HfO<sub>2</sub>(-111) (monoclinic, clean surface), O atom (bonded to C, and to Hf of the surface) of intact adsorbed acetone, areal coverage of 0.76 per square nanometer by r2SCAN on r2SCAN+rVV10 geometries (remark: a bond of the surface opens) => Bader charge of O (ground state) -1.24 e, Bader charge of O (with the core hole, counting its charge) -0.72 e, adsorbate's gain of Bader electrons with the core hole (which overstates the charge transfer) 0.34
hydroxylated wurtzite ZnO(0001), with 5.6 bridging OH per nm², surface O atom (bonded to H and Zn, and to Cl of the adsorbate; donating an H bond to O; 0.5 Å above the adsorbate-free surface's top heavy atom) beside intact adsorbed ClF3, coverage 0.92 per nm² by r2SCAN on r2SCAN+rVV10 geometries (remark: the slab has an unscreened polarization field; partly dissociated, with a bond stretched by over 18%; at best metastable, as a reacted form is lower; a bond of the surface opens) => Bader charge of O (ground state) -1.00 e, Bader charge of O (with the core hole, counting its charge) -0.68 e
monoclinic ZrO2 [P21/c], Cl on O's site next to a vacancy of Zr, charge -1, on the O site with 3 Zr at 2.05 to 2.16 Å by r2SCAN => Bader charge of O (mean over 2 atoms 3.2 Å from the defect's centre, the lower in value of 2 sorts there) -1.38 e, Bader charge of O (mean over 2 atoms 3.2 Å from the defect's centre, the higher in value of 2 sorts there) -1.30 e, Bader charge of O (one atom 3.3 Å from the defect's centre) -1.31 e, Bader charge of O (one atom 3.4 Å from the defect's centre) -1.30 e, Bader charge of O (one atom 3.5 Å from the defect's centre) -1.30 e, Bader charge of Zr (one atom 4.0 Å from the defect's centre) 2.64 e
ordered Hf<sub>0.5</sub>Zr<sub>0.5</sub>O<sub>2</sub> [Pc], lanthanum–fluorine defect pair (La<sub>Hf</sub>–F<sub>O</sub>), 0 charge state, polar o-phase, Hf and Zr ordered on alternate (001) planes, O site with O–Hf = 2.04–2.13 Å (×2) and O–Zr = 2.17 Å (×1) by r2SCAN => Bader charge of O (one atom 3.9 Å from the defect's centre) -1.32 e, Bader charge of O (mean over 2 atoms 4.9 Å from the defect's centre) -1.33 e